YCuW2O8 (yttrium copper tungsten oxide) (space group P-1, No. 2), N replacing O, most favourable growth environment for this defect, position 2i, (x, y, z) = (0.46, 0.3, 0.52); r2SCAN with HSE06 band edges (remark: further charges may be stable); formation energy with the Fermi level at midgap 2.52 eV
BN (space group F-43m, No. 216), O replacing N neighboring a missing N atom; r2SCAN meta-GGA (remark: O_N–v_N can rearrange into a lower defect; at or just beyond a band edge in HSE06); trap level Et − Ev (3+/2+) -0.55 eV